DFT results

indium zinc oxide (amorphous, 1 In per 2 Zn), O atom (bonded to 2 In and 2 Zn; to 1 In and 3 Zn without the defect; 3.59 Å from the defect) at interstitial H (charge -1; as a hydroxyl; nearest metals Zn at 2.5 Å, Zn at 2.6 Å, Zn at 2.7 Å, Zn at 2.8 Å and Zn at 2.9 Å); HSE06 on r2SCAN geometries (remark: such values missed their lab check; a learned potential made the glass; it may ionize in a larger cell; metals trap two of the electrons, and in HSE06 such forms are almost never as stable as charge +1; includes a lasting rearrangement of the glass); nuclear quadrupole coupling constant C_Q of ¹⁷O 1.47 MHz